Computed values

Pt2Si3 [P63/mmc], (0001) surface, 18.0 Å film by PW91 (remark: doubtful: it includes the strain energy of another functional's geometry) => surface energy γ 1.1 J m-2